Calculated properties

LAK ΔSCF on r2SCAN geometries run on amorphous multicomponent oxide with In, Ga and Zn cations in a mole ratio of 3:2:1, In atom (with a share of the trapped electrons; neighbours O at 2.08, 2.13, 2.16 and 2.19 Å; nearest metal In at 2.90 Å; 4.51 Å from the defect) at interstitial H (charge -1; as a hydroxyl; nearest metals Ga at 2.4 Å, In at 2.5 Å, In at 2.8 Å, In at 3.0 Å and In at 3.6 Å) (remark: not checked against measurements; a learned potential made the glass; it may ionize in a larger cell; metals trap two of the electrons, and in HSE06 such forms are almost never as stable as charge +1; without the cell's charged background, about 0.2 eV higher per unit of positive charge) finished: In 3d BE shift vs. mean In BE of the defect-free film = -0.31 eV
LAK ΔSCF on r2SCAN geometries run on amorphous multicomponent oxide with In, Ga and Zn cations in a mole ratio of 1:1:2, In atom (with a share of the trapped electrons; neighbours O at 2.17, 2.19, 2.25, 2.43 and 2.57 Å; nearest metal Zn at 2.69 Å; 1.89 Å from the defect) at an O vacancy (charge 0; the missing O was bonded to 2 In and 2 Zn; nearest metals Zn at 1.6 Å, In at 1.9 Å, In at 2.4 Å, Zn at 2.6 Å and Ga at 3.3 Å) (remark: not checked against measurements; a learned potential made the glass) finished: In 3d BE shift vs. mean In BE of the defect-free film = -0.08 eV
HSE06 ΔSCF on r2SCAN geometries run on amorphous multicomponent oxide with In, Ga and Zn cations in a mole ratio of 2:3:1, metal atom (of those within 4 Å) whose 1s level changes most at interstitial H (charge +1) (remark: not checked against measurements; a learned potential made the glass; without the cell's charged background, about 0.2 eV higher per unit of positive charge; some sites aren't minima in HSE06; some sites include a lasting rearrangement of the glass) finished: avg. ΔBE(In 3d) (12 In sites, vs. mean In BE of the defect-free film) = 0.17 eV, In 3d binding energy minus its mean value in the defect-free film (minimum over 12 In sites) = -0.20 eV, In 3d core-level binding energy shift relative to the In average in the defect-free film (maximum over 12 sites where the atom is In) = 0.71 eV, ΔE_B(In 3d) relative to the In average in the defect-free film (mean of the 3 sites coordinated to 5 O) = 0.36 eV, ΔE_B(In 3d) relative to the In average in the defect-free film (mean of the 8 sites coordinated to 6 O) = 0.11 eV
HSE06 ΔSCF on r2SCAN geometries run on amorphous In-Ga-O with In:Ga = 2:1, In atom (with a share of the trapped electrons; neighbours O at 2.18, 2.23, 2.24, 2.29 and 2.47 Å; nearest metal In at 2.87 Å; 3.51 Å from the defect) at interstitial H (charge -1; as a hydroxyl; nearest metals Ga at 2.4 Å, In at 2.5 Å, In at 2.7 Å, In at 2.7 Å and In at 2.8 Å) (remark: not checked against measurements; a learned potential made the glass; metals trap two of the electrons, and in HSE06 such forms are almost never as stable as charge +1; without the cell's charged background, about 0.2 eV higher per unit of positive charge) finished: In 3d BE shift vs. mean In BE of the defect-free film = -0.24 eV
r2SCAN ΔSCF run on amorphous In-Ga-O with In:Ga = 1:2, In atom (neighbours O at 2.08, 2.10, 2.14, 2.17 and 2.34 Å; nearest metal Ga at 2.98 Å; 2.14 Å from the defect) at an O vacancy (charge +2; the missing O was bonded to 2 In and 1 Ga; nearest metals Ga at 2.0 Å, In at 2.1 Å, In at 2.5 Å, In at 3.0 Å and In at 3.2 Å) (remark: not checked against measurements; a learned potential made the glass; without the cell's charged background, about 0.2 eV higher per unit of positive charge) finished: In 3d BE shift vs. mean In BE of the defect-free film = 0.63 eV
HSE06 ΔSCF on r2SCAN geometries run on amorphous multicomponent oxide with In, Ga and Zn cations in a mole ratio of 2:1:3, In atom (with a share of the trapped electrons; neighbours O at 2.09, 2.22, 2.26, 2.45 and 2.47 Å; nearest metal Zn at 2.65 Å; 5.4 Å from the defect) at an O vacancy holding one H (charge -1; as H on metal; the missing O was bonded to 1 Ga and 3 Zn; nearest metals Ga at 1.8 Å, Zn at 1.9 Å, Zn at 2.5 Å, Zn at 2.9 Å and Zn at 3.3 Å) (remark: not checked against measurements; a learned potential made the glass; it may ionize in a larger cell; metals trap two of the electrons, and in HSE06 such forms are almost never as stable as charge +1; without the cell's charged background, about 0.2 eV higher per unit of positive charge) finished: In 3d BE shift vs. mean In BE of the defect-free film = -1.33 eV
LAK ΔSCF on r2SCAN geometries run on am-In₂O₃, In atom (neighbours O at 2.07, 2.12, 2.16, 2.27, 2.27 and 2.30 Å; nearest metal In at 3.09 Å; 2.69 Å from the defect) at interstitial H (charge +1; as a hydroxyl; nearest metals In at 2.4 Å, In at 2.4 Å, In at 2.5 Å, In at 2.7 Å and In at 3.5 Å) (remark: not checked against measurements; a learned potential made the glass; the structure isn't a minimum in HSE06; without the cell's charged background, about 0.2 eV higher per unit of positive charge) finished: In 3d BE shift vs. mean In BE of the defect-free film = 0.17 eV
LAK ΔSCF on r2SCAN geometries run on amorphous multicomponent oxide with In, Ga and Zn cations in a mole ratio of 1:2:1, In atom (with a share of the trapped electrons; neighbours O at 2.12 and 2.40 Å; nearest metal Zn at 3.06 Å; 2.96 Å from the defect) at interstitial H (charge -1; as a hydroxyl; nearest metals Ga at 2.4 Å, Zn at 2.6 Å, In at 3.0 Å, Ga at 3.1 Å and Ga at 3.5 Å) (remark: not checked against measurements; a learned potential made the glass; it may ionize in a larger cell; metals trap two of the electrons, and in HSE06 such forms are almost never as stable as charge +1; without the cell's charged background, about 0.2 eV higher per unit of positive charge) finished: In 3d BE shift vs. mean In BE of the defect-free film = -0.66 eV